DFT results

formula & symmetry & case & theory & result \\
\hline
CsI₄In₂Tl & P2/m, #10 & [010] axis strained uniaxially by -1% & GGA-PBEsol & E_strain 0.112 meV/atom; uniaxial normal stress (compression negative) -0.083 GPa \\
CoPt₈ & I4/mmm, #139 & (001) biaxial strain, ε = +1.5% & SevenNet-0 (machine-learned potential) & E_strain 2.134 meV/atom; mean in-plane stress (negative in compression) 1.419 GPa \\
Cd₂S₄Si & I4̄2m, #121 & [100] axis strained uniaxially by +1% & vdW-DF3-opt1 & E_strain 0.204 meV/atom; uniaxial normal stress (compression negative) 0.281 GPa \\
Ga₂PSb & R3m, #160 & (0001) biaxial strain, ε = +1.2% & GGA-PBEsol & E_strain 2.976 meV/atom; mean in-plane stress (negative in compression) 1.611 GPa \\
Br₃Ca₃P & Pm3̄m, #221 & [001] axis strained uniaxially by -0.5% & r²SCAN & E_strain 0.207 meV/atom; uniaxial normal stress (compression negative) -0.465 GPa \\
Al₄CdP₄Te & R3m, #160 & +2% strain along [112̄0], no Poisson relaxation & SevenNet-0 (machine-learned potential) & E_strain 3.203 meV/atom; uniaxial normal stress (compression negative) 2.220 GPa \\
AuHfIn & F4̄3m, #216 & +2% biaxial (001) strain at constant perpendicular cell length & PET-OMat-S (machine-learned potential) & E_strain 13.23 meV/atom; mean in-plane stress (negative in compression) 4.499 GPa \\
Ca2VAsO7 & Cm & -0.5% uniaxial strain along [100] & PET-MAD-S 1.6 (machine-learned potential) & E_strain 0.123 meV/atom; uniaxial normal stress (compression negative) -0.532 GPa \\
CdZn3S4 & Amm2 & -0.8% biaxial strain in the (001) plane & MS1 & E_strain 0.916 meV/atom; mean in-plane stress (negative in compression) -0.668 GPa \\
8H-SZn & P6₃mc, #186 & -3.6% biaxial (101̄0) strain at constant perpendicular cell length & r²SCAN & E_strain 31.32 meV/atom; mean in-plane stress (negative in compression) -7.661 GPa \\
LaO₆PtSb & P312, #149 & (0001) biaxial strain, ε = +1.6% & MACE-MPA-0 (machine-learned potential) & E_strain 4.744 meV/atom; mean in-plane stress (negative in compression) 3.339 GPa \\
Mg₂SSe₃Zn₂ & P3m1, #156 & +2% strain along [112̄0], no Poisson relaxation & GGA-PBEsol & E_strain 2.378 meV/atom; uniaxial normal stress (compression negative) 1.607 GPa \\
orthorhombic tridymite (O₂Si) & C222₁, #20 & (001) biaxial strain, ε = +1% & r²SCAN+rVV10 & E_strain 0.618 meV/atom; mean in-plane stress (negative in compression) 0.686 GPa \\
Ga5AlP4As2 & P3m1 & +2% uniaxial strain along [11-20] & LDA & E_strain 3.142 meV/atom; uniaxial normal stress (compression negative) 2.385 GPa \\
AlGa₃P₂Sb₂ & R3m, #160 & [112̄0] axis strained uniaxially by -1.2% & PET-OMAD-S (machine-learned potential) & E_strain 0.818 meV/atom; uniaxial normal stress (compression negative) -0.918 GPa \\
zinc-blende CdS & F-43m & +1.5% shear strain between [110] and [001] & Stillinger-Weber (force field) & E_strain 0.813 meV/atom; shear stress 0.698 GPa \\